fluorinated monoclinic ZrO2(001), with 7.5 bridging F per nm², recoil ejection of F from the surface, kick along the outward normal to the F atom, which has 2 F-Zr bonds to the surface and is outermost, 1.07 nm² cell at 0 K, one trajectory after a recoil of 8.43 eV by r²SCAN molecular dynamics (remark: the fragment may still share charge with the slab where its flight was stopped) → sphere-integrated magnetic moment on the F after 56.61 fs 0.34 Bohr magnetons
initially clean TiN(100) with 1.4 F atoms added per nm², recoil ejection of F from the surface, kick along the outward normal to the F atom, which has 1 F-Ti bond to the surface and is outermost, 0.71 nm² cell at 0 K, one trajectory after a recoil of 6.416 eV by r²SCAN molecular dynamics (remark: the fragment may still share charge with the slab where its flight was stopped) → sphere-integrated magnetic moment on the F after 6.9 fs 0.00 Bohr magnetons, sphere-integrated magnetic moment on the F after 14.78 fs 0.00 Bohr magnetons, sphere-integrated magnetic moment on the F after 22.28 fs 0.00 Bohr magnetons, sphere-integrated magnetic moment on the F after 32.41 fs 0.19 Bohr magnetons, sphere-integrated magnetic moment on the F after 43.48 fs 0.28 Bohr magnetons